First-principles data

Si2H6 adsorbed on Si-terminated C54-TiSi2(111) precovered with 10.3 CH3 per nm² (1.36 nm² cell) was studied in RPBE//rev-vdW-DF2 (remark: the same calculation in rev-vdW-DF2 missed its lab check on clean surfaces; the surface itself rearranges; the layer rearranges into a lower form than its reference; an adsorbed state may be short-lived; the layer has a lower arrangement that the search missed; may include a further rebuilding of the surface; it binds differently on the clean surface), where its ΔE_ads relative to the clean surface (positive = weaker adsorption) equals -0.04 eV. polar orthorhombic (Pca21) Hf0.5Zr0.5O2 with Be on 3.12% of the cation sites and compensating vacancies on 1.56% of the O sites ((111) film at -2% biaxial strain, one quasi-random Zr16Hf15BeO63 cell, uniform polarization reversal with the polar and spacer layers swapping roles) was studied in r²SCAN+rVV10 (remark: not checked against measurements), where its polarization reversal barrier equals 39.5 meV per formula unit, its ΔE(reversed − initial), same dopant site occupancy equals 14.2 meV per formula unit, its spontaneous polarisation along c, taken as half the switched charge equals 51.9 μC cm⁻² and its out-of-plane component of the spontaneous polarization (Ps) equals 31.0 μC cm⁻². Pca2₁ ZrO2 with 6.25% La on cation sites, compensated by vacancies on 1.56% of O sites ((001) epitaxial film, biaxial strain of 0%, alloy modelled by one Zr30La2O63 SQS, spatially uniform switching by oxygen transit through the metal planes, via Pbcm) was studied in HSE06 on r²SCAN+rVV10 geometries (remark: not checked against measurements), where its polarization reversal barrier equals 155.7 meV per formula unit. Within RPBE on rescaled r²SCAN geometries, a free-standing 1.09 nm thick (110) film of Ru2Al3 (I4/mmm) (5 atomic layers, 300 K, current along [1-1-1]) (remark: not checked against measurements) is found to have a ballistic conductance per unit width of 5.43 G₀/nm, a Sharvin conductance per unit cross section GSh/A of 0.382 ×10¹⁵ S/m², a bulk-normalized ballistic conductance per area of 1.19 and a ratio of electrical conductivity to that of the bulk for a common constant relaxation time of 0.903. The V_N–Si_Al pair in aluminum nitride (AlN) (charge state +1, Cs symmetry) was studied in RPBE at r²SCAN's lattice, where its average distance between the defect Si atom and 3 neighboring N atoms equals 1.801 angstrom. Within rev-vdW-DF2, the reaction Al(CH3CH(CH2)CH3)(EtCp)* → Al(EtCp)* + CH3CH(CH2)CH3* on Al-terminated Ni2Al3(10-11) (remark: this method puts whole depositions too far uphill; an adsorbate's ring lies on the surface, and has nearly left its metal) is found to have a reaction energy with each species adsorbed separately of -0.36 eV. Au_Ga in ordered Ga0.875Al0.125As (F-43m, No. 216) (ordered alloy, Wyckoff position 4a, coordinated by 4 As at an average distance of 2.46 Å, chemical potentials referenced to the elemental phases) was studied in r²SCAN with HSE06 band edges (remark: not checked against measurements), where its E_form (EF at midgap) equals 2.12 eV and its energetically most favorable charge state, Fermi level halfway between VBM and CBM equals -1 e. Within r2SCAN, the Li_Zn–Al_Zn pair in zinc oxide (ZnO) (lowest-energy configuration for each charge state) (remark: not checked against measurements) is found to have a lowest principal elastic dipole moment at charge 0 (positive sign: defect expands the lattice) of -6.5 eV, a second-largest principal component of the elastic dipole tensor for charge state 0 (positive if the defect expands the lattice) of -6.2 eV and an elastic dipole tensor, max. principal value (q = 0, > 0 for expansion) of -6.1 eV.